Calculated properties

anti-CdI2-type Ti2O, uniaxially strained by +1% along [1-100] by LDA → DOS near EF (about ±0.2 eV) 0.359 states/eV per atom, ⟨vF⟩ 3.792 10⁵ m/s, E_strain 0.986 meV atom⁻¹, uniaxial stress (tension positive) 2.746 GPa
tetragonal Zn2AuY3 in P4/mmm, No. 123 by AM05 → DOS near EF (about ±0.2 eV) 0.821 states/eV per atom